First-principles data

[HSE06-D3(BJ)//r2SCAN+rVV10] α-AlF3 (11-20) surface, ligand transfer F* + TiCl4 → Cl* + TiFCl3, which hands Cl to a top Al atom (originally bonded to 5 F), 1.39 nm² cell (remark: r2SCAN+rVV10 missed its lab check on barriers; a higher saddle may lie on the way; a lower path may exist; a more strongly bound state lies off this path): highest overall barrier between any state and a later state, with the desorption step counted = 1.53 eV